{"formula": "Au3Cu(110) surface", "sg": "Pmmm", "case": "6.1 Å film", "xc": "PET-MAD-S 1.6 (machine-learned potential)", "E_surf [J/m2]": 1.19}
{"formula": "Sn5Ge7", "sg": "P2", "case": "neutral Sn vacancy (site 4 of 4), 24-atom cell, Sn-rich", "xc": "r2SCAN", "formation energy E_f [eV]": 2.73}
{"formula": "Y2AuP2O", "sg": "C2/m", "case": "Cl substituting for O, 1 in 6", "xc": "r2SCAN", "cell length a [Å]": 15.04, "cell length b [Å]": 4.162, "length of lattice vector c [Å]": 9.582, "average of the 4 shortest interatomic distances from the doping site [Å]": 2.642, "change in average atomic volume [%]": 1.922}
{"formula": "D019 WIr3(10-10) surface", "case": "14.3 Å film", "xc": "r²SCAN+D3(BJ)-ATM", "work function Φ [eV]": 5.08}
{"formula": "In4Ga2P3Sb3", "sg": "P1", "case": "neutral Ga vacancy (next to 3 P and 1 Sb), 36-atom cell", "xc": "HSE06", "electronic density of states near the Fermi level (within about 0.4 eV) [states/eV per atom]": 0.102}
{"formula": "Ru5AuGa6", "sg": "Immm", "xc": "optB86b-vdW", "electronic density of states near the Fermi level (within about 0.4 eV) [states/eV per atom]": 0.497}
{"formula": "NbW2MoCo8", "sg": "P3m1", "xc": "HSE06", "electronic density of states near the Fermi level (within about 0.4 eV) [states/eV per atom]": 0.796}
{"formula": "Zr4Ta4Rh", "sg": "I4/mmm", "xc": "HSE06", "computed bandgap energy [eV]": 0.00}
{"formula": "La3NiCu3", "sg": "P-1", "xc": "r²SCAN+SOC", "electronic density of states near the Fermi level (within about 0.4 eV) [states/eV per atom]": 0.719}
{"formula": "Ba2Pt4InSn", "sg": "P-3m1", "case": "neutral antisite Sn on the Pt sublattice (SnPt) (next to 3 Pt and 3 Sn), 32-atom cell", "xc": "r2SCAN", "average nearest-neighbor outward relaxation at the defect site [Å]": -0.021, "maximum host-atom displacement [Å]": 0.276}
{"formula": "MgTiAu4", "sg": "P4/mmm", "xc": "SevenNet-l3i5 (machine-learned potential)", "mean atomic volume [A^3/atom]": 17.9}
{"formula": "Hf4ZrC4N", "sg": "R3m", "case": "neutral N self-interstitial (N_i), 40-atom cell", "xc": "LDA", "electronic density of states near the Fermi level (within about 0.4 eV) [states/eV per atom]": 0.156}
{"formula": "WTiO4", "sg": "P2_1", "case": "neutral antisite Ti on the W sublattice (TiW), 24-atom cell", "xc": "PBEsol", "electronic density of states near the Fermi level (within about 0.4 eV) [states/eV per atom]": 0.412}
{"formula": "RhAsTe(010) surface", "sg": "Pca2_1", "case": "12.3 Å film", "xc": "HSEsol", "computed bandgap energy [eV]": 0.77}
{"formula": "ZrAg5(110) surface", "sg": "C2/m", "case": "11.0 Å film", "xc": "optB88-vdW", "remark": "doubtful: it includes the strain energy of another functional's geometry", "E_surf [J/m2]": 1.49}
{"formula": "InGaTe(11-20) surface", "sg": "P3m1", "case": "8.3 Å film", "xc": "HSE06", "remark": "doubtful: it includes the strain energy of another functional's geometry", "E_surf [J/m2]": 0.25}
{"formula": "VCu5Al2", "sg": "Pmmm", "case": "neutral Cu-on-V antisite, 32-atom cell", "xc": "PBEsol", "electronic density of states near the Fermi level (within about 0.4 eV) [states/eV per atom]": 0.421, "spin polarisation in the vicinity of the Fermi level [%]": 5.30, "highest spin magnetic moment among all atomic sites [μB]": 1.263}
{"formula": "Pt2B", "sg": "P6_3/mmc", "case": "Ga-for-Pt substitution (GaPt), 1 in 16", "xc": "HSE06", "electronic density of states near the Fermi level (within about 0.4 eV) [states/eV per atom]": 0.311}
{"formula": "SrRhAuGa2", "sg": "P4/nmm", "xc": "r2SCAN", "electronic density of states near the Fermi level (within about 0.4 eV) [states/eV per atom]": 0.377}
{"formula": "Ga6Al2NP7", "sg": "Cm", "case": "neutral Al vacancy (VAl) (site 2 of 2), 48-atom cell", "xc": "r²SCAN+D3(BJ)", "highest spin magnetic moment among all atomic sites [μB]": 0.387}
{"formula": "Sc3ZrCo8", "sg": "R3m", "case": "Cd-for-Sc substitution (CdSc) (next to 12 Co, 1 Sc and 3 Zr), 1 in 9", "xc": "PBEsol", "electronic density of states near the Fermi level (within about 0.4 eV) [states/eV per atom]": 1.220, "spin polarisation in the vicinity of the Fermi level [%]": -37.31, "M_tot per cell [μB]": 18.06, "highest spin magnetic moment among all atomic sites [μB]": 0.959}
{"formula": "Ga2Al3N5", "sg": "Imm2", "xc": "PBEsol", "average electron effective mass [m_e]": 0.25}
{"formula": "tungsten ditelluride", "case": "S-for-Te substitution (STe) in a sheet, 1 in 24", "xc": "HSE06", "remark": "doubtful: it includes the strain energy of another functional's geometry", "substitution energy [eV]": -1.01}
{"formula": "SrAl", "sg": "R-3m", "xc": "HSE06", "remark": "doubtful: it includes the strain energy of another functional's geometry", "E_form [eV/atom]": -0.23}